| formula | case | method | remark | result |
|---|---|---|---|---|
| polar o-phase of HfO2 (Pca2₁) | in-plane lattice fixed to the polar phase's (001) plane at -1% biaxial strain, most stable orientation of this phase | r²SCAN+rVV10 | - | volume per cation site 32.65 Å³; mean in-plane stress (positive if tensile) -5.1 GPa |
| gas-phase dissociation WO2Me⁻ → WO2⁻ + CH3 | - | ωB97M-V//ωB97X-D3(BJ) | not checked against measurements | dissociation energy at 0 K 3.23 eV |
| a-Ga-Zn-O (cation ratio Ga:Zn = 2:1) | Ga atom (neighbours O at 1.82, 1.95, 1.96, 2.01 and 2.10 Å; nearest metal Ga at 3.00 Å; 5.12 Å from the defect) at an O vacancy (charge +1; the missing O was bonded to 3 Ga; nearest metals Ga at 1.7 Å, Ga at 2.4 Å, Zn at 3.3 Å, Zn at 3.4 Å and Ga at 3.5 Å) | LAK on r²SCAN geometries | a learned potential made the glass; this form is never the stable one in HSE06 | net s spin on the atom (in its PAW sphere) 0.001 electrons; net p spin on the atom (in its PAW sphere) 0.001 electrons; net d spin on the atom (in its PAW sphere) 0.000 electrons |
| 2H-WSe2 | Mo substituting for W | DFT-HSE06 | a further charge may be stable | only stable charge 0.00 e |